Computed values

With B3LYP-D4/C-PCM, we obtain for the fourth intermediate in the aqueous cleavage of the Si-N bond of Si(NH2)3-N(SiH3)2 (a cluster model of silicon nitride) by HF with H3PO4 (3 further explicit waters, etchant at 1 mol/L, its parts already together, associative path; at this point: adduct) a silicon–nitrogen separation along the bond to the leaving group of 2.000 Å.

Calculations on Mnᵢ diffusion in WN (space group Pm3̄m) with PBEsol on r2SCAN geometries (remark: not checked against measurements; a lower path may be missing) yield a migration barrier in all three dimensions of 5.65 eV and an E_sol of Mn at the highest saddle point (μ_Mn = E_bulk) of 5.58 eV.

Calculations on bond cleavage in isolated GeO(OH)₂⁻ giving GeO(OH) + OH⁻ with ωB97M-V//ωB97X-D3(BJ) (remark: not checked against measurements) yield a ΔE of dissociation at 0 K of 3.59 eV.

Calculations on a Mo atom (bonded to 6 F, and to Ru of the surface) of intact adsorbed MoF6 on bare RuAl (110) substrate (surface coverage 1.00 nm⁻²) with PBEsol ΔSCF on r2SCAN+rVV10 geometries (remark: its lab check passed, but had no case like this; partly dissociated, with a bond stretched by over 18%; its calibration, in a metal, may not carry over; at best metastable, as a reacted form is lower; less sure for a transition metal in a compound) yield an EB(Mo 3d5/2) (EF = 0, calibrated to one experimental line) of 230.07 eV.

Calculations on aluminum-site rhodium (Rh_Al) in alpha-Al₂O₃ (space group R3̄c) (total magnetization (μB): 2 for q = -2, 1 for q = -3) with HISS (remark: one charge is never the lowest (negative U); a lower electronic state was found; such values missed their lab check) yield an energy released on relaxing charge state -2 from the equilibrium geometry of charge state -3 to its own of 2.97 eV and an energy released on relaxing charge state -3 from the equilibrium geometry of charge state -2 to its own of 2.04 eV.

Calculations on dimethylaluminium chloride on Si(110) terminated by one H per top-layer Si atom (associative (non-dissociative) adsorption at 0.80 nm⁻²) with ωB97M-V//r2SCAN+rVV10 (remark: not checked against measurements; counts from the monomer, though the vapour can be largely dimers) yield a binding energy to the surface (negative if bound) of -0.54 eV.

Calculations on BCl₃ adsorbed at the bare (1̄11) face of monoclinic HfO₂ (associative (non-dissociative) adsorption at 0.76 nm⁻²) with r2SCAN+rVV10 yield a closest bonding distance of adsorbate Cl to surface Hf of 2.68 Å, a closest bonding distance of adsorbate B to surface O of 1.37 Å and a largest B-Cl bond length change upon adsorption of 0.283 Å.

Calculations on nickel impurity atoms dissolved in Ta₂N (space group P3̄1m) (chemical-potential range limited by precipitation of the pure elements or by vacancies forming spontaneously, without other compounds as competing phases) with PBEsol on r2SCAN geometries (remark: not checked against measurements) yield a Q_int (equilibrium, Ta-rich, from the most stable site) of 2.97 eV and a Q_int (equilibrium, N-rich, from the most stable site) of 4.56 eV.

With LDA, we obtain for an SnS-type monolayer of GeS (at -2% strain along the armchair axis with the other axis held, in a form with no polar shift, on the polar form's lattice) (remark: not checked against measurements) a total energy with respect to the polar structure of 46.35 meV per 4-atom cell.

With HSE06-D3(BJ)//r2SCAN+rVV10, we obtain for the etch step (*N)2SiF2 + HF(g) → (*N)SiF3 + *NH (HF breaking the Si-N back bond; once the site has reacted with 1 HF) on amorphous Si₃N₄ surface with 4.3 F/nm² and 4.3 NH/nm² (1.16 nm² slab cell, reaction at the Si with starting bonds of 1.58 and 1.58 Å to F and 1.72 and 1.74 Å to N, of which the 1.72 Å one is cleaved) (remark: one patch of a glass that a learned potential made; one site of one small amorphous model; the surface is metastable, as it has a lower form) a computed thin-slab bandgap (before the etch step, surface states included) of 5.05 eV, a HOMO level of the slab before the etch step (E_vac = 0) of -6.97 eV, a lowest unoccupied orbital energy of the initial slab on the absolute vacuum scale of -1.92 eV and a computed thin-slab band gap including surface states at the transition state of 5.08 eV.

With HSE06 (relaxed in HSE06), we obtain for vacant O site in amorphous In–Ga–Zn oxide (In:Ga:Zn = 5:1:6) (sample-averaged, EF = CBM, ½O₂ reference) (remark: a learned potential made the glass; not checked against measurements) an E_form (q = +2, most stable site) of 1.73 eV and an E_form (q = 0, most stable site) of 2.46 eV.

With transition-state theory on optB88-vdW//r2SCAN+rVV10, we obtain for (dimethylamino)trimethylsilane adsorbed on 4H-SiC(0001) surface with one OH group bonded to each topmost Si (0.98 nm² surface unit cell) (remark: not checked against measurements; on the hexagonally stacked one of this polytype's two terraces) an activation energy of non-dissociative desorption at 250 °C (Arrhenius) of 0.67 eV, a decadic logarithm of the molecular desorption rate constant in s⁻¹ at 150 °C of 9.9, a decadic logarithm of the molecular desorption rate constant in s⁻¹ at 250 °C of 11.4, a decadic logarithm of the molecular desorption rate constant in s⁻¹ at 350 °C of 12.4 and a decadic logarithm of the molecular desorption rate constant in s⁻¹ at 450 °C of 13.2.